DFT results

TaVN2 (P-6m2) by GGA-PBE => arithmetic mean of the Voigt and Reuss shear moduli 236.7 GPa, aggregate Young's modulus Y (VRH) 571.0 GPa, second-order elastic constant C11 604.3 GPa, second-order elastic constant C12 182.2 GPa, second-order elastic constant C13 131.5 GPa, second-order elastic constant C33 832.3 GPa
ordered Sc0.25Al0.75N (Pm-3m) by GGA-PBEsol => arithmetic mean of the Voigt and Reuss shear moduli 195.1 GPa, aggregate Young's modulus Y (VRH) 461.3 GPa, energy of mixing ΔE_mix (reference states: ScN and AlN, both in space group Fm-3m) 165.7 meV/atom, polycrystalline Poisson's ratio ν (Hill average) 0.182, polycrystalline longitudinal elastic wave velocity v_l 11.05 km/s, S-wave velocity of the polycrystalline material 6.887 km/s